Simulation summary

Task: estimate the phonons alone in r2SCAN, at 300 K result for NaPtP [P213].
Answer: electron MFP at 300 K from r²SCAN 8.0 nm

Q: What does phonons alone in r2SCAN, at 300 K give for Na2PtH2 [Immm]?
A: The electron MFP at 300 K from r²SCAN is 33.8 nm.

Q: What does phonons alone in r2SCAN, at 300 K give for LaPdSb2 [P4/nmm]?
A: The electron MFP at 300 K from r²SCAN is 2.4 nm.

Q: What does phonons alone in r2SCAN, at 300 K give for LiHfSiAs [P4/nmm]?
A: The electron MFP at 300 K from r²SCAN is 18.0 nm.

Q: What does phonons alone in r2SCAN, at 300 K give for B2 rhodium aluminide?
A: The electron MFP at 300 K from r²SCAN is 58.9 nm.

Task: estimate the phonons alone in r2SCAN, at 300 K result for CaSnAs [P4/nmm].
Answer: electron MFP at 300 K from r²SCAN 8.2 nm

Q: What does phonons alone in r2SCAN, at 300 K give for half-Heusler CuCdSb?
A: The electron MFP at 300 K from r²SCAN is 11.9 nm.

Task: estimate the phonons alone in r2SCAN, at 300 K result for Rh2ZnAl [Fm-3m].
Answer: electron MFP at 300 K from r²SCAN 37.6 nm

Task: estimate the phonons alone in r2SCAN, at 300 K result for D023-ZrGa3.
Answer: electron MFP at 300 K from r²SCAN 15.2 nm

Q: What does phonons alone in r2SCAN, at 300 K give for SrOsPH [P4/nmm]?
A: The electron MFP at 300 K from r²SCAN is 13.0 nm.

Q: What does phonons alone in r2SCAN, at 300 K give for AcTiSi3 [P63/mmc]?
A: The electron MFP at 300 K from r²SCAN is 12.5 nm.

Task: estimate the phonons alone in r2SCAN, at 300 K result for YScS2 [R-3m].
Answer: electron MFP at 300 K from r²SCAN 3.3 nm